Crystal, Symmetry, System, Functional, Result
SrAu6Ga4, P-6m2, "In_{Ga} defect (9-fold site), 1-in-12 replacement", TM, density of states within about 0.4 eV of the Fermi level 0.344 states/eV per atom
NbTi2Si3C6, P3m1, "Sc_{Ti} defect (site 1 of 2), 1-in-6 replacement", PBEsol, density of states within about 0.4 eV of the Fermi level 0.197 states/eV per atom
ZrInN2, P4/nmm, -, BEEF-vdW, density of states within about 0.4 eV of the Fermi level 0.186 states/eV per atom
MoMnCo2, P4/mmm, "Mg_{Mn} defect, 1-in-8 replacement", PBEsol, density of states within about 0.4 eV of the Fermi level 0.915 states/eV per atom; spin polarisation near the Fermi level -2.17 %; net spin moment of the cell 6.07 μB; largest spin moment on one atom 1.320 μB
Cu2ZrTe3, C2/m, "Br_{Te} defect (next to 2 Cu and 2 Zr), 1-in-12 replacement", N12, density of states within about 0.4 eV of the Fermi level 0.271 states/eV per atom
TaNbMoP3, Amm2, "neutral Ta_{Mo} defect, 30-atom supercell", HSE06, density of states within about 0.4 eV of the Fermi level 0.243 states/eV per atom
Au2Cu4Sn3Bi3, P3m1, -, HSE12, density of states within about 0.4 eV of the Fermi level 0.357 states/eV per atom
La5Sn3Br, P63/mcm, "neutral Br vacancy, 36-atom cell", HSE06, density of states within about 0.4 eV of the Fermi level 0.686 states/eV per atom